{"compound": "single Cs adatom on a free-standing pristine 1T-PtSe2 monolayer", "system": "at the transition state for crossing the sheet", "method": "r2SCAN+rVV10", "structural deformation energy of the sheet [eV]": 6.91}
{"compound": "one Pd atom on free-standing monolayer 1T-SnS2 with two S vacancies, one in each face and as close as they can be", "system": "at the transition state for passing through", "method": "r2SCAN+rVV10", "structural deformation energy of the sheet [eV]": 0.98}
{"compound": "single Hf atom on freestanding 1H-MoS2 monolayer with one S vacancy in the top S layer", "system": "at the transition state for crossing the sheet", "method": "r2SCAN+rVV10", "structural deformation energy of the sheet [eV]": 7.67}
{"compound": "Sb/GaS monolayer with one upper-face S monovacancy (one Sb atom, no substrate)", "system": "at the transition state for crossing the sheet", "method": "r2SCAN+rVV10", "structural deformation energy of the sheet [eV]": 5.42}
{"compound": "Al single atom on free-standing 1L 1H-MoS2 with an opposite-face S divacancy at minimum separation, at 2% biaxial tensile strain", "system": "at the transition state for crossing the sheet", "method": "r2SCAN+rVV10", "structural deformation energy of the sheet [eV]": 3.63}
{"compound": "Pd adatom on monolayer 1H-MoS2 (free-standing, one S vacancy in the upper face) under 2% biaxial tension", "system": "at the transition state for crossing the sheet", "method": "r2SCAN+rVV10", "structural deformation energy of the sheet [eV]": 5.28}
{"compound": "single Cu atom on free-standing ML 1H-WSe2 with an in-plane Se divacancy, both vacancies in the top face at adjacent sites", "system": "at the transition state for crossing the sheet", "method": "r2SCAN+rVV10", "structural deformation energy of the sheet [eV]": 3.98}
{"compound": "one Cu atom on free-standing monolayer 1H-MoS2 with one S vacancy in the upper face, at 4% biaxial tension", "system": "at the transition state for passing through", "method": "r2SCAN+rVV10", "remark": "the top is a crossing of two electronic states", "structural deformation energy of the sheet [eV]": 2.70}